TaRu (R-3m), (11-20) surface, 7.3 Å film / GGA-PBEsol / vacuum work function: 4.09 eV